Computed values

4H-SiC (P63mc), Ga on Si's site next to vanadium (V, which isn't a vacancy) on Si's site, on the hexagonal site of Si and the quasi-cubic site of Si, net spin 1 μB at charge -1 and 2 μB at charge -2 / r²SCAN (remark: the pair isn't bound at some charges; this method missed its lab check) / transition level ε(2-/-) measured from the VBM: 2.36 eV / transition level ε(2-/-) measured down from the CBM: 0.25 eV
GaAs, Mo dopant on a Ga site, M_tot = 1 μ_B at q = 0, M_tot = 0 μ_B at q = -1 / r²SCAN (remark: the spin is unsure; one charge would lose its carrier to a band; this method missed its lab check) / transition level ε(-/0) measured from the VBM: 1.01 eV / transition level ε(-/0) measured down from the CBM: -0.06 eV; vs experimental value: GaAs (F-43m): defect level below the conduction band = 0.806 eV (for Mo, acceptor, substitutional, Ga site uncertain, luminescence)
ZnO, S dopant on an O site paired with an Ag dopant on a Zn site, global-minimum configuration found for each charge state / HSE (remark: its two charges lie on unlike sites or axes; not checked against measurements) / transition level ε(0/3+) measured from the VBM: 0.77 eV / dε(+3/0)/dP, referenced to the VBM: -25 meV/GPa / ∂(E_CBM − ε(+3/0))/∂P: 41 meV/GPa
ScAl7N8 (Cm), Ca on Al's site, an ordered alloy, on the 2a site with 4 N neighbours at a mean 1.91 Å / DD-RSH-CAM (remark: a charge may not be stable; this method missed its lab check) / transition level ε(0/+) measured from the VBM: 1.04 eV / transition level ε(0/+) measured down from the CBM: 4.96 eV
InGaZnO4 (P2/m), Li on Zn's site next to N on O's site, with its cations ordered, on the O site with 2 Ga + 2 Zn neighbours at a mean 2.03 Å, net spin 2 μB at charge +2 and 1 μB at charge +1, in a metastable form at charge +2 / HSE (remark: one charge is never the lowest (negative U)) / transition level ε(+/2+) measured from the VBM: 0.85 eV / transition level ε(+/2+) measured down from the CBM: 2.16 eV
CF on S's site in free-standing monolayer 2H-WS2 / r2SCAN+rVV10 (remark: such values missed their lab check) / transition level ε(-/0) measured from the VBM: 0.58 eV / transition level ε(-/0) measured down from the CBM: 1.39 eV / Fermi-level position of the 0/-1 charge-state transition, with the vacuum level as zero: -5.37 eV
β-Ga2O3, Zn dopant on a Ga site paired with a Li dopant on a Ga site, global-minimum configuration found for each charge state / HSE (remark: not checked against measurements) / transition level ε(-/0) measured from the VBM: 1.63 eV / dε(0/-1)/dP, referenced to the VBM: -5 meV/GPa / ∂(E_CBM − ε(0/-1))/∂P: 51 meV/GPa
Al8SbAs7 (F-43m, cubic), Ir dopant on an Al site, ordered alloy, 16e, local environment 3As+1Sb, average bond 2.49 Å / DD-RSH-CAM (remark: spin-orbit coupling matters here, and is left out; less sure for a partly filled d or f shell; a charge may not be stable) / transition level ε(+/2+) measured from the VBM: 0.18 eV / transition level ε(+/2+) measured down from the CBM: 1.61 eV
GaN, Mn dopant on a Ga site paired with a Ge dopant on a Ga site, M_tot = 3 μ_B at q = +2, M_tot = 4 μ_B at q = +1 / HISS (remark: the pair isn't bound at some charges; this method missed its lab check) / transition level ε(+/2+) measured from the VBM: 0.44 eV / transition level ε(+/2+) measured down from the CBM: 3.62 eV
MgZn3Se4 (P-43m), Sn on Mg's site, an ordered alloy / G0W0 from r2SCAN + r2SCAN relaxation energies (remark: the host's gap may be too narrow; not converged with the cell's size; not checked against measurements) / transition level ε(+/2+) measured from the VBM: 1.59 eV / transition level ε(0/+) measured from the VBM: 1.91 eV
an extra Ni atom in amorphous TiO2, mean over cells' lowest sites / HSE06 on r2SCAN geometries (remark: not checked against measurements; a learned potential made the glass) / transition level ε(2+/3+) measured from the VBM: 0.99 eV
Si2CN4 (Aea2), S on N's site, on the 8b site with 1 C neighbours at a mean 1.21 Å / DD-RSH-CAM (remark: a charge may not be stable; the carriers may be the host's own; this method missed its lab check) / transition level ε(3-/2-) measured from the VBM: 7.16 eV / transition level ε(3-/2-) measured down from the CBM: 0.30 eV
AlN, Sc dopant on an Al site paired with an O dopant on a N site, global-minimum configuration found for each charge state / HSE (remark: not checked against measurements) / transition level ε(0/+) measured from the VBM: 4.80 eV / dε(+1/0)/dP, referenced to the VBM: 13 meV/GPa / ∂(E_CBM − ε(+1/0))/∂P: 31 meV/GPa
α-AlF3 (R-3c, rhombohedral), Ar in an interstitial position / DD-RSH-CAM (remark: a lower state may be missing; the carriers may be the host's own; a charge may not be stable; the host's gap may be too wide; this method missed its lab check) / transition level ε(0/+) measured from the VBM: 3.76 eV / transition level ε(0/+) measured down from the CBM: 11.77 eV
zircon (ZrSiO4), Cr dopant on a Zr site / G0W0 from r2SCAN + r2SCAN relaxation energies (remark: less sure for a partly filled d or f shell; the carriers may be the host's own; a charge may not be stable; the host's gap may be too narrow; a doubtful quasiparticle; not converged with the cell's size; not checked against measurements) / transition level ε(+/2+) measured from the VBM: 0.63 eV
Ga7AlAs8 (F-43m, cubic), Nb dopant on a Ga site, ordered compound, not a random alloy, Wyckoff site 4a, 4 × As at d_avg = 2.46 Å / DD-RSH-CAM (remark: spin-orbit coupling matters here, and is left out; less sure for a partly filled d or f shell) / transition level ε(0/+) measured from the VBM: 0.34 eV / transition level ε(0/+) measured down from the CBM: 1.36 eV